{"compound": "SnPt4S3Se7", "space_group": "No. 156", "method": "vdW-DF3-opt2", "formation energy from the elements [eV per atom]": -0.40}
{"compound": "ZnCrP2O7", "space_group": "No. 1", "method": "HISS", "largest atomic spin magnetic moment [Bohr magnetons]": 3.341}
{"compound": "LaAuGa6", "space_group": "No. 123", "system": "+2% biaxial strain parallel to (100), zero out-of-plane strain", "method": "r2SCAN+rVV10", "calculated band-gap energy [eV]": 0.00}
{"compound": "MgCdSn2P2As2", "space_group": "P1", "system": "+3% uniaxial strain along [100], other dimensions held", "method": "PET-OMat-S (machine-learned potential)", "remark": "without LO-TO splitting", "highest optical phonon frequency at Γ [1/cm]": 320}